Calculated properties

compound	symmetry	case	method	remark	result	measured
Ga6AlAs6Sb	Cm	-0.8% biaxial strain in the (001) plane	HSE06@PBE	-	calculated electronic band gap 1.04 eV	-
CoIrNi$_2$Si$_4$	Pm, #6	-	MACE-MPA-0 (machine-learned potential)	-	Hill-averaged shear modulus G$_H$ 79.51 GPa; Hill-averaged Young's modulus 206.7 GPa	-
Rb4Si2GeCS2	Cm	+1.6% uniaxial strain along [100]	PBEsol+D3(BJ)	doubtful	directionally averaged hole effective mass (harmonic mean) 1.594 mₑ	-
Mg3ZnO4	Pm-3m	-	PET-OMAD-S (machine-learned potential)	-	Debye temperature from elastic constants 788.6 K	-
PbSiS3	No. 161	uniaxial [0001] strain of -2%	PET-OMat-S (machine-learned potential)	-	cell volume per atom 28.6 Å^3/atom	-
zinc-blende SiGe	-	-	WC	-	energy relative to the P3m1 phase -4.50 meV atom⁻¹	-
CoNi$_5$O$_6$	P$\bar{3}$m1, #164	-	DFT-PBEsol	-	calculated electronic band gap 0.00 eV	-
trigonal antimony triiodide	-	at 8 GPa	HSE06@PBE	-	calculated electronic band gap 2.15 eV	SbI3 (R-3) at ambient pressure: band gap 2.3 eV
boron phosphide	P$\bar{6}$m2, #187	started as WC type	AM05	doubtful: it includes the strain energy of another functional's geometry	formation energy 0.77 eV atom⁻¹	BP (cubic, F-43m): formation enthalpy -27.6 kcal/mol, or -0.598 eV/atom (298 K)
PtIr2NiSi4	Pm	-	MACE-MPA-0 (machine-learned potential)	-	cell volume per atom 14.2 Å^3/atom	-
titanium aluminide	P4/mmm, #123	on the lattice of MnAl	DFT-PBEsol	-	in-plane ρ$_0$ × λ (⊥ c) 6.570 10⁻¹⁶ Ω m²; ρλ product along [001] 9.695 10⁻¹⁶ Ω m²	-
NiAs-type PtSn	P63/mmc	+2% uniaxial strain along [11-20]	DFT-PBE	-	DOS at the Fermi level 0.387 states/eV per atom; average band velocity magnitude at E$_F$ 9.405 10⁵ m/s; elastic strain energy 1.396 meV atom⁻¹; tension-positive uniaxial stress 1.242 GPa	-